PBE0-D3(BJ) gives the gas-phase reaction AlMe3(SMe2) → AlMe3 + Me2S a d_reactant(Al-S), leaving ligand of 2.493 angstrom, an overall Wiberg-Mayer bond order between the leaving ligand and the rest of the complex of 0.45, a relaxed force constant of the cleaved bond, before cleavage of 58 N/m, a q_Bader(leaving ligand) in the reactant of 0.02 e and an electronic bond dissociation energy without fragment relaxation of 98 kJ/mol.

PBE0-D3(BJ) gives the gas-phase reaction AlCl2(SH) → AlCl2 + SH a d_reactant(Al-S), leaving ligand of 2.157 angstrom, an overall Wiberg-Mayer bond order between the leaving ligand and the rest of the complex of 1.06, a relaxed force constant of the cleaved bond, before cleavage of 242 N/m, a q_Bader(leaving ligand) in the reactant of -0.73 e and an electronic bond dissociation energy without fragment relaxation of 388 kJ/mol.

PBE0-D3(BJ) predicts that the gas-phase reaction AlMe2(SH) → AlMe2 + SH has a d_reactant(Al-S), leaving ligand of 2.196 angstrom, an overall Wiberg-Mayer bond order between the leaving ligand and the rest of the complex of 1.06, a relaxed force constant of the cleaved bond, before cleavage of 208 N/m, a q_Bader(leaving ligand) in the reactant of -0.79 e and an electronic bond dissociation energy without fragment relaxation of 413 kJ/mol.